Simulation summary

interstitial O in amorphous In-Zn-O with an In/Zn atomic ratio of 1/2, at a site where it rests at charge 0 as a peroxide ion, with O bonded to In at 2.18 Å, In at 2.23 Å, In at 2.32 Å, and O bonded to Zn at 2.02 Å, Zn at 2.05 Å, Zn at 2.27 Å by DFT-r2SCAN (remark: a learned potential made the glass; not checked against measurements, and a related check on crystals missed; a single hole may be bound too weakly; one site in one model; includes a lasting rearrangement of the glass; a lower form of another sort isn't counted) -> E_c − ε(0/-) 0.20 eV, E_c − ε(-/2-) 0.72 eV, ε(0/-) − E_v 0.62 eV, ε(-/2-) − E_v 0.10 eV
N occupying the oxygen site in amorphous 4:1:1 In-Ga-Zn oxide, O site, original bond lengths 1.98 Å (Ga) and 2.11, 2.23, 2.43 Å (In) by HSE06 (relaxed in HSE06) (remark: a learned potential made the glass; not checked against measurements, and a related check on crystals missed; the RPA puts such levels lower in energy; one site in one model) -> E_c − ε(+/-) 0.65 eV
V_O defect in amorphous In-Ga-Zn oxide, In/Ga/Zn = 2/1/2, 161-atom supercell, sample 2 by HSE06 (relaxed in HSE06) (remark: a learned potential made the glass; not checked against measurements; the RPA puts such levels lower in energy) -> energy of the conduction band minimum relative to the (+2/0) transition level, between each charge state's most favourable site -0.10 eV
an interstitial O2 molecule in amorphous In-Ga oxide (In:Ga = 3:1), at a site beside a void where it rests at charge 0 as a triplet O2 molecule, with O bonded to no metal, and O bonded to In at 2.49 Å by DFT-r2SCAN (remark: a learned potential made the glass; not checked against measurements, and a related check on crystals missed; one site in one model) -> E_c − ε(0/2-) -0.07 eV
nitrogen substituting for oxygen in amorphous InGaZnO4 generated with a cooling rate of 3 K/ps, on a threefold-coordinated O site with Ga (1.84, 1.86 Å) and In (2.20 Å) neighbors in the pristine host by DD-PBE0 (remark: a learned potential made the glass; not checked against measurements, and a related check on crystals missed; a single hole may be bound too weakly; one site in one model) -> E_c − ε(0/-) 1.62 eV, ε(0/-) − E_v 2.05 eV
interstitial O in amorphous In-Ga-Zn oxide (In:Ga:Zn = 2:1:3), at a site where it rests at charge 0 as a peroxide ion, with O bonded to Zn at 2.14 Å, In at 2.27 Å, In at 2.34 Å, and O bonded to Zn at 2.06 Å, Zn at 2.07 Å, Ga at 2.23 Å by DFT-HSE06 (remark: a learned potential made the glass; not checked against measurements, and a related check on crystals missed; a single hole may be bound too weakly; one site in one model) -> E_c − ε(0/-) -0.35 eV, ε(0/-) − E_v 2.58 eV
F on O's site in amorphous In-Ga-Zn oxide (In:Ga:Zn = 2:3:1), at an O site originally bonded to Ga at 1.83 Å, In at 2.01 Å, In at 2.33 Å by DFT-r2SCAN (remark: a learned potential made the glass; not checked against measurements; one site in one model; the ion has left its site, so it's more like an interstitial near a neutral vacancy) -> E_c − ε(+/-) -0.14 eV
O interstitial in amorphous In-Ga-Zn-O (In:Ga:Zn = 4:2:3), at a site where it rests at charge 0 as a peroxide ion, with O bonded to Ga at 1.96 Å, In at 2.19 Å, and O bonded to In at 2.09 Å, Zn at 2.19 Å, In at 2.64 Å by DFT-r2SCAN (remark: a learned potential made the glass; not checked against measurements, and a related check on crystals missed; the RPA puts such levels lower in energy; one site in one model; includes a lasting rearrangement of the glass) -> E_c − ε(0/2-) 0.91 eV
interstitial O in amorphous In-Ga-Zn oxide (In:Ga:Zn = 1:3:6), at a site where it rests at charge 0 as a peroxide ion, with O bonded to Ga at 1.92 Å, Zn at 2.02 Å, and O bonded to Zn at 2.05 Å, Zn at 2.06 Å, In at 2.65 Å by HSE06 (relaxed in HSE06) (remark: a learned potential made the glass; not checked against measurements, and a related check on crystals missed; the RPA puts such levels lower in energy; one site in one model) -> E_c − ε(0/2-) 1.16 eV
N occupying the oxygen site in amorphous 5:1:3 In-Ga-Zn oxide, site average by HSE06 (relaxed in HSE06) (remark: a learned potential made the glass; not checked against measurements, and a related check on crystals missed) -> E_c − ε(+/0) 0.56 eV, E_c − ε(0/-) 0.58 eV, ε(+/-) − E_v 1.58 eV, ε(+/0) − E_v 1.60 eV, ε(0/-) − E_v 1.58 eV
H interstitial in amorphous In-Ga-Zn-O (In:Ga:Zn = 1:2:1), site average by HSE06 (relaxed in HSE06) (remark: a learned potential made the glass; not checked against measurements; the RPA puts such levels lower in energy; some of its traps are shallow in r2SCAN, and may ionise in a larger cell) -> E_c − ε(+/-) -0.47 eV, (+1/-1) charge transition level below the conduction band minimum, after any downhill hop in each charge state -0.48 eV
N occupying the oxygen site in amorphous 1:1:4 In-Ga-Zn oxide, on a host O site, original nearest neighbours Zn (1.97 Å), Zn (1.97 Å), In (2.08 Å) and In (2.48 Å) by DD-PBE0 (remark: a learned potential made the glass; not checked against measurements, and a related check on crystals missed; one site in one model) -> E_c − ε(+/-) 1.07 eV, ε(+/-) − E_v 2.19 eV